1. alpha-Al$_2$O$_3$ in R$\bar{3}$c, N–F complex (N$_{\mathrm{O}}$–F$_{\mathrm{O}}$), charge -1, spin 1/2, about C1 symmetry, nucleus: O with 4 Al at 1.86 to 1.90 Å, 1.87 Å from the atom with the most spin: HSE (remark: this charge is never the stable one; the sign means little, as η is near 1) quadrupole coupling eQVzz/h of ¹⁷O -1.96 MHz, field-gradient asymmetry η 0.99
2. Si0.5Ge0.5(100), with OH on each dimer's Si and H on its Ge, on alternate sides of the row, reaction O-H* + SiH3(NiPr2) → O-SiH3* + HNiPr2 (first ligand exchange), 1.22 nm² cell: rev-vdW-DF2//r²SCAN+rVV10 (remark: not checked against measurements; one random arrangement of the alloy) adsorption energy before reaction (negative if bound) -0.68 eV, reaction energy (from the separated reactants to the separated products) -0.80 eV, reaction energy (from the separated reactants to the adsorbed products, before desorption) -1.10 eV, desorption energy of the gaseous product 0.30 eV
3. product complex (PC) for the ligand exchange RuH(O)F$_3$(g) + SiH$_4$(g) → RuH$_2$(O)F$_2$(g) + SiH$_3$F(g), in the singlet electronic state: PBE0-D3(BJ)//ωB97X-D3(BJ) (remark: not checked against measurements; a species has a lower, rearranged form) enthalpy at 298 K relative to the separated reactants -170.3 kJ/mol
4. ferroelectric TaLiO$_3$ in R3c, interstitial Fe: r²SCAN (remark: a lower state may be missing; the guest may have taken a host atom's site) local moment on the Fe atom (charge +2, in its PAW sphere) 3.65 μB, local moment on the Fe atom (charge +1, in its PAW sphere) 3.23 μB
5. single platinum adatom at an A-type step, with its square microfacet, on Rh(111): transition-state theory on RPBE with PBEsol's prefactor (remark: the same calculation in r2SCAN+rVV10 missed its lab check on barriers) rate per path of descending the step by a hop (25 °C) 28000 s⁻¹, rate per path of descending the step by a hop (100 °C) 1e+06 s⁻¹, rate per path of descending the step by a hop (250 °C) 5.9e+07 s⁻¹, rate per path of descending the step by a hop (400 °C) 5.6e+08 s⁻¹
6. F on O's site in amorphous InGaZnO4, mean over sites, Fermi level at the conduction band minimum, against ½F2 and ½O2: DD-PBE0 (remark: a learned potential made the glass; not checked against measurements; some sites trap no further electrons) formation energy (charge +1) -0.48 eV
7. Fe_1 on monolayer MoTe$_2$: transition-state theory on rev-vdW-DF2 with r²SCAN+rVV10's prefactor (remark: the same calculation in r2SCAN+rVV10 missed its lab check on barriers; assumes that the spin changes freely along the path) rate per path of hopping in the easiest direction (25 °C) 0.20 s⁻¹, rate per path of hopping in the easiest direction (100 °C) 130 s⁻¹, rate per path of hopping in the easiest direction (250 °C) 220000 s⁻¹, rate per path of hopping in the easiest direction (400 °C) 1.3e+07 s⁻¹
8. the reaction CH3CH2OH* → CH2CH2OH* + H* on Ir(111) precovered with 7.8 Cl per nm², 1.03 nm² cell: optB88-vdW//rev-vdW-DF2 (remark: the same calculation in rev-vdW-DF2 missed its lab check on clean surfaces' barriers; the layer rearranges into a higher form than its reference, and a lower one may exist; the barrier may be too high, as the path starts above the reactants' lowest state; the search may have missed a lower arrangement of the layer) activation barrier from the adsorbed reactant 1.49 eV, reverse activation barrier from the separately adsorbed products 0.53 eV
9. amorphous-phase Ga$_2$O$_3$, O atom (neighbours Ga at 1.83 Å (which has 4 O), Ga at 1.94 Å (5 O), Ga at 2.09 Å (5 O); 1.63 Å from the defect) at an O vacancy (charge +2; the missing O was bonded to 3 Ga; nearest metals Ga at 1.9 Å, Ga at 1.9 Å, Ga at 2.0 Å, Ga at 3.1 Å and Ga at 3.2 Å), spectral broadening 1 eV, measured ZnO peak used as the energy calibration standard: r²SCAN with a full core hole (remark: not checked against measurements; a learned potential made the glass) peak cross-section of the O K-edge absorption (1st of 2 peaks) 1.63 Mb, peak cross-section of the O K-edge absorption (2nd of 2 peaks) 0.76 Mb
10. MoSi$_2$ in I4/mmm, freestanding 1.19 nm (101) film, 12-atomic-layer slab, both surfaces Si-terminated, unrelaxed spacing of 0.99 Å to the subsurface Mo layer, ordered N adlayer (7.4 atoms/nm²) on the top surface, T = 300 K, transport along [010]: RPBE on rescaled r²SCAN geometries (remark: not checked against measurements; partly reconstructed from the ideal cut) ballistic conductance per width 5.35 G₀/nm, ballistic conductance per cross-sectional area 0.347 ×10¹⁵ S/m², ratio to the bulk's ballistic conductance per area 3.11, ratio to the bulk's conductivity (at the same constant relaxation time) 1.46, ratio to the clean film's ballistic conductance (along the same crystal direction) 0.714
11. rutile TiO$_2$, Pt substitutional on Ti, charge +1, spin 1/2, about C1 symmetry, nucleus: O with 1 Pt at 1.97 Å and 2 Ti at 1.98 Å, 2.76 Å from the atom with the most spin: HSE isotropic ¹⁷O hyperfine coupling a -0.55 MHz, axial ¹⁷O hyperfine coupling b (A∥ = a + 2b) -3.79 MHz, quadrupole coupling eQVzz/h of ¹⁷O -7.06 MHz, field-gradient asymmetry η 0.40, net spin on the atom (in its Voronoi cell) 0.020 electrons, net p spin on the atom (in its PAW sphere) 0.015 electrons
12. cluster of 5 Zn atoms on the bare NiAl(110) surface, most stable three-dimensional or standing geometry: r²SCAN+rVV10 shortest Zn-Zn distance within the cluster 2.43 Å, shortest distance to a surface Ni atom 2.30 Å, net Bader charge on the cluster -0.21 e, net Hirshfeld spin moment on the cluster 0.0 μB, adhesion energy against the free cluster frozen in this shape (positive if bound) 6.57 eV
13. amorphous In-Ga-Zn oxide (In:Ga:Zn = 2:3:1), O atom (neighbours Ga at 1.81 Å (which has 4 O), Ga at 1.85 Å (3 O), In at 2.24 Å (6 O); 3.26 Å from the defect) at an O vacancy (charge 0; the missing O was bonded to 1 In and 2 Ga; nearest metals Ga at 1.7 Å, Ga at 1.8 Å, In at 2.6 Å, In at 3.2 Å and Zn at 3.5 Å), 1 eV broadening, energy scale calibrated to ZnO's measured peak: r²SCAN with a full core hole (remark: such values missed their lab check; a learned potential made the glass) onset of the O K-edge absorption (where the cross-section reaches 0.25 Mb) 532.21 eV, centroid of the O K-edge absorption (over 528 to 548 eV) 538.68 eV, peak energy of the O K-edge absorption (1st of 2 peaks) 534.1 eV, peak energy of the O K-edge absorption (2nd of 2 peaks) 537.0 eV
14. the reaction SiCl3OC(CH3)(CHC(CH3)(O))* → SiCl2OC(CH3)(CHC(CH3)(O))* + Cl* on Co/Si-terminated CoSi2(110): harmonic transition-state theory on r²SCAN+rVV10//rev-vdW-DF2 (remark: the same calculation in rev-vdW-DF2 missed its lab check on barriers; a lower, chelated state may have been missed; DFT didn't follow the whole path) log10 of the forward rate constant in s⁻¹ (200 °C) 6.8, log10 of the forward rate constant in s⁻¹ (300 °C) 7.8, log10 of the forward rate constant in s⁻¹ (400 °C) 8.4
15. dissociation CH$_3$OH* → CH$_3$O* + H* on the Mo(110) surface precovered with 1.1 toluene molecules per nm², surface cell area 1.75 nm²: harmonic transition-state theory on r²SCAN+rVV10//rev-vdW-DF2 (remark: the same calculation in rev-vdW-DF2 missed its lab check on clean surfaces' barriers; any barrier to entering the layer is left out) log10 of the reaction probability per collision from the gas (300 °C, if the layer doesn't block it) 0.0
16. gaseous Hf(NMe2)2, name: bis(dimethylamido)hafnium: binary-encounter-Bethe (BEB) theory on G0W0 levels//ωB97X-D3(BJ) (remark: not checked against measurements) electron-impact ionization rate coefficient (Maxwellian electrons, kT = 2 eV) 3.5e-15 m³/s, electron-impact ionization rate coefficient (Maxwellian electrons, kT = 3 eV) 1.5e-14 m³/s, electron-impact ionization rate coefficient (Maxwellian electrons, kT = 5 eV) 5.7e-14 m³/s, electron-impact ionization rate coefficient (Maxwellian electrons, kT = 10 eV) 2.1e-13 m³/s
17. B on Si's site with added H near the interface of SiO2 on Si0.75Ge0.25(001) strained to Si, depth in Si$_{0.75}$Ge$_{0.25}$ = 3.5 Å, relative to interface 1: HSE (remark: one site in one model; one charge is only metastable; this method missed its lab check) transition level above valence band of Si0.75Ge0.25 (0/-1) 1.10 eV
18. wurtzite ZnO, Si–Li complex (Si$_{\mathrm{Zn}}$–Li$_{\mathrm{Zn}}$), charge +1, Cs symmetry, local vibrational mode: the 5th highest of 8 found about its light atoms, in a phonon gap: r²SCAN (remark: its lab check passed, but had no case like this; further local modes may be missing) harmonic wavenumber 364 cm-1, harmonic wavenumber (⁶Li in place of ⁷Li at the defect's Li) 367 cm-1
19. reaction N2* → 2 N* on Si-terminated tetragonal WSi2(112) precovered with 14.5 Si per nm², surface cell area 1.24 nm²: harmonic transition-state theory on r²SCAN+rVV10//rev-vdW-DF2 (remark: the same calculation in rev-vdW-DF2 missed its lab check on clean surfaces' barriers; the barrier may be far too high, as the path may not begin at the reactant's lowest pose; the search may have missed a lower arrangement of the layer) log10 of the backward rate constant in s⁻¹ (300 °C, per site at unit coverages) -24.9, log10 of the reaction probability per collision from the gas (300 °C) -7.8
20. the aqueous cleavage of the Si-O bond of SiF3-OGa(OH)2(H2O) (a cluster model of a silicate of Ga) by OH⁻, 3 further explicit waters, etchant at 1 mol/L, associative path: PBE0-D3(BJ)/SMD//B3LYP-D4 (remark: this method missed its lab check; includes the metal's uptake of water; the metal may hold too few waters; forms with a further bridge, which can be much lower, were left out) Gibbs energy of the third intermediate relative to the separated reactants (adduct, 25 °C) -66.9 kJ/mol, Gibbs energy of the product complex relative to the separated reactants (25 °C) -67.7 kJ/mol
21. Sr/Si co-substituted wurtzite GaN with cation-site fractions of 25% Sr and 25% Si, unstressed, disorder represented by a single Ga$_{24}$Sr$_{12}$Si$_{12}$N$_{48}$ quasirandom cell: r²SCAN (remark: not checked against measurements) static permittivity perpendicular to c (at fixed strain) 13.69, static permittivity along c (at fixed strain) 18.89
22. breaking of the Si-Ge bond in a cluster model of SiGe, SiH$_2$(GeH$_3$)-GeH$_3$, on reaction with F⁻ in the aqueous phase, 1 extra explicit H2O, etchant concentration 1 mol/L, stepwise via adduct: r²SCAN-D4/SMD//B3LYP-D4 (remark: this method missed its lab check; no saddle was found, so a constrained structure stands in for it; with so few waters the separated reactants lie too high, so the etchant seems too reactive) Gibbs energy of the second transition state relative to the separated reactants (Si-Ge breaks, 25 °C) 27.6 kJ/mol, Gibbs energy of the third transition state relative to the separated reactants (Si-O forms, 25 °C) 34.8 kJ/mol
23. wurtzite AlN in P6$_3$mc, Zr–Ge complex (Zr$_{\mathrm{Al}}$–Ge$_{\mathrm{Al}}$), lowest-energy configuration for each charge state: r²SCAN (remark: not checked against measurements) lowest principal value of the elastic dipole (positive if it expands the crystal) (charge 0) 12.1 eV, middle principal value of the elastic dipole (positive if it expands the crystal) (charge 0) 20.2 eV, highest principal value of the elastic dipole (positive if it expands the crystal) (charge 0) 27.5 eV
24. C substituting for Si at the metastable form of the coincidence interface of Si-terminated NiSi2(111) with N-terminated TiN(111), substituting for Si 1.7 Å from the interface plane, one solute atom per 0.88 nm², matched at 7:12 surface cells, rotated by 10.9°, TiN strained by -2.8% and -2.8%: r²SCAN (remark: not checked against measurements; an idealized interface, with no sites tried inside the TiN; the clean interface may be only metastable; the solute relaxes over 1 Å off that site) segregation energy from its most stable form, off the lattice sites beside an empty Si site, in bulk NiSi2 (negative if bound) -1.41 eV